DFT results

Within HSE06 ΔSCF on r2SCAN+rVV10 geometries, a surface Zr atom (bonded to 6 O, and to O of the adsorbate; 1.1 Å below the adsorbate-free surface's top heavy atom) beside the adsorbed product of the step O-Hf(C5H5)(NMe2)2* + H2O → O-Hf(C5H5)(NMe2)(OH)* + HNMe2 (earlier: HfCp(NMe2)3 binds at O-H and loses NMe2 as HNMe2) on hydroxylated monoclinic ZrO2(001), with 7.5 bridging OH per nm² (coverage 0.93 per nm²) (remark: its lab check passed, but had no case like this; the product may have lower forms; less sure, as electrons probably drifted into a level that the hole pulls down; less sure for a transition metal in a compound) is found to have a binding energy offset of the zirconium 3d5/2 photoemission peak from the substrate's own peak of -0.19 eV. Within DD-PBE0 on HSE06 geometries, the Li_{Ga}-H_{i} complex in β-Ga2O3 in C2/m (charge +1, spin 1, on the Ga site with 4 O at a mean 1.84 Å, about Cs symmetry, nucleus: Ga with 4 O at 1.82 to 1.85 Å, 3.25 Å from the atom with the most spin) (remark: the isotropic part lacks core polarization) is found to have a Fermi contact term for ⁶⁹Ga of -20.1 MHz and a ⁶⁹Ga anisotropic hyperfine parameter b (A∥ = a + 2b) of 0.42 MHz. Within RPBE//rev-vdW-DF2, the reaction cyclo[C(CH3)(SiH)CHCHCHCH]* → cyclo[C(CH3)(Si)CHCHCHCH]* + H* on Si-terminated ZrSi2(021) (axes c < a < b) (remark: not checked against measurements) is found to have a reaction energy with each species adsorbed separately of -0.87 eV. The point defect B_{N} in hexagonal BN (at the measured lattice, charge -1, spin 1/2, about C3v symmetry, nucleus: B with 3 N at 1.46 Å, 2.93 Å from the atom with the most spin, mean of 3 alike) was studied in HSE (remark: in a test radical the isotropic part was over 25% off the all-electron value), where its principal ¹¹B hyperfine coupling constant of smallest magnitude equals 0.40 MHz, its boron-11 HFC principal value (second largest in magnitude) equals -0.94 MHz, its ¹¹B hyperfine tensor eigenvalue of largest magnitude equals 2.31 MHz and its core spin-polarisation contribution to the ¹¹B Fermi contact term equals -1.68 MHz.